Simulation summary

Compound, Symmetry, Case, Theory, V/N [Å3/atom]
LiY3Pd2Cd2, R-3m, -, DFT-PBE, 24.0
pyrite-type zinc diselenide, -, -, PET-OMat-S (machine-learned potential), 21.6
NaBaCeSbO6, F-43m, under uniaxial strain of -1.5% in the [111] direction, SevenNet-l3i5+D3(BJ) (machine-learned potential), 14.9
HfSiCSn, P3m1, -, DFT-PBEsol, 18.9